ruthenium silicide Ru2Si (Pnma), freestanding 0.62 nm thick membrane with (001) surface orientation, made, [100] transport at 300 K, 10 atomic layers, two Si-terminated surfaces with an as-cut outer Si–Ru interlayer distance of 0.24 Å; RPBE on rescaled r2SCAN geometries (remark: not checked against measurements); ballistic conductance per unit width at E − EF = -0.2 eV 5.10 G₀/nm; ballistic conductance per unit width at E − EF = -0.1 eV 4.37 G₀/nm; ballistic conductance per unit width at E − EF = +0.1 eV 6.01 G₀/nm; ballistic conductance per unit width at E − EF = +0.2 eV 5.94 G₀/nm
amorphous HfO2 with 6.7 OH per nm², bis(ethylcyclopentadienyl)ruthenium adsorbed on a full inhibitor layer of trimethoxy(propyl)silane (bound by Si(nPr)(OMe)3 + H* → SiC5H13O2* + CH4O; 2.5 per nm²), less one molecule per cell,, 1.19 nm² cell; r2SCAN+rVV10 (remark: one patch of a glass that a learned potential made); shortest H–O distance between the molecule and the surface (H in the molecule, O in the surface) 2.38 angstrom; elevation of the precursor's Ru above the highest non-hydrogen atom of the undisturbed layer 0.0 angstrom; Bader charge of the adsorbate 0.01 e
amorphous TiO2 surface with an OH density of 4.1 nm⁻², reaction Ru(chd)(CO)3 → Ru(chd)(CO)2* + CO (Ru(chd)(CO)3 = tricarbonyl(1,3-cyclohexadiene)ruthenium), surface cell area 1.46 nm², p = 10 Pa; transition-state theory on HSE06-D3(BJ)//r2SCAN+rVV10 (remark: r2SCAN+rVV10 missed its lab check on sticking probabilities; a lower path may exist; one patch of a glass that a learned potential made); log10 of the net rate per site in s⁻¹ at 150 °C, for this reaction in the absence of competing ones -10.5; log10 of the net rate per site in s⁻¹ at 250 °C, for this reaction in the absence of competing ones -8.7; log10 of the net rate per site in s⁻¹ at 350 °C, for this reaction in the absence of competing ones -7.4; log10 of the net rate per site in s⁻¹ at 450 °C, for this reaction in the absence of competing ones -6.5
a-InGaZnO4 at a low density of 5.53 g/cm³, O atom (neighbours Zn at 1.98 Å (which has 4 O), In at 2.06 Å (5 O), In at 2.07 Å (5 O), In at 2.48 Å (6 O); 2.63 Å from the defect) at an O vacancy holding one H (charge +1; as H on metal; the missing O was bonded to 3 In and 1 Ga; nearest metals Ga at 1.9 Å, In at 2.2 Å, In at 2.4 Å, In at 2.6 Å and Zn at 3.3 Å); r2SCAN (remark: such values missed their lab check; a learned potential made the glass; includes a lasting rearrangement of the glass); NQCC C_Q for ¹⁷O 3.36 MHz; asymmetry parameter of the nuclear quadrupole interaction 0.33